PBE gives In4P3N in P-43m (+1.6% equibiaxial strain in (001), other strain components zero) a strain-induced change in total energy of 5.262 meV/atom and an average in-plane stress (tensile positive) of 2.266 GPa.